formula, method, on-site IFC of O (softest axis) [eV/Å²], middle eigenvalue of the on-site force-constant matrix of O [eV/Å²], on-site force constant of O along the stiffest direction [eV/Å²]
wurtzite beryllia, PBEsol, 20.1, 20.1, 20.2